We ran r2SCAN+U on Mg$_2$Ni$_3$O$_8$ (space group C2/m, monoclinic) and found that its bulk modulus is 160 GPa. When K$_2$Al$_2$Sb$_2$O$_7$ (space group P-3m1, trigonal) is calculated with DFT-r2SCAN, the bulk modulus is 52 GPa. When Ba2In2O5 (space group C2/c) is calculated with DFT-r2SCAN, the bulk modulus is 105 GPa. When LaScPt$_2$Zn$_2$ (space group P-3m1, trigonal) is calculated with DFT-r2SCAN, the bulk modulus is 103 GPa. When CaRhAu (space group Imma, orthorhombic) is calculated with DFT-r2SCAN, the bulk modulus is 116 GPa. When NiSn$_4$ (space group P4/mmm, tetragonal) is calculated with DFT-r2SCAN, the bulk modulus is 69 GPa. When La$_3$RhO$_7$ (space group Cmcm, orthorhombic) is calculated with DFT-r2SCAN, the bulk modulus is 121 GPa. When Mg$_6$In$_5$Sb (space group P2/m, monoclinic) is calculated with DFT-r2SCAN, the bulk modulus is 47 GPa. We ran DFT-r2SCAN on Zr$_2$AlN MAX phase and found that its bulk modulus is 151 GPa. We ran r2SCAN+rVV10 on BaSrAg$_2$Sb$_2$ (space group P-3m1, trigonal) and found that its bulk modulus is 48 GPa. We ran DFT-r2SCAN on K$_2$EuWO$_4$(PO$_4$) (space group Ibca, orthorhombic) and found that its bulk modulus is 53 GPa. We ran DFT-r2SCAN on Na$_3$VOS$_3$ (space group Cmc2$_1$, orthorhombic) and found that its bulk modulus is 30 GPa. We ran DFT-r2SCAN on Ba$_6$Ag$_5$Sn (space group Immm, orthorhombic) and found that its bulk modulus is 25 GPa. We ran r2SCAN+U on uvarovite (Ca$_3$Cr$_2$Si$_3$O$_{12}$) and found that its bulk modulus is 161 GPa. As measured, it has a bulk modulus of 162 GPa (uvarovite, powder, isothermal, static compression). We ran DFT-r2SCAN on ZrFe$_6$Ge$_6$ (space group P6/mmm, hexagonal) and found that its bulk modulus is 144 GPa. We ran r2SCAN+rVV10 on C16H16N4O4 (space group P-1) and found that its bulk modulus is 30 GPa.